Computed values

According to HSE06 hybrid DFT, Sr3Ru2O9 in P-1 has a computed smallest direct band-gap energy Eg,dir of 1.60 eV.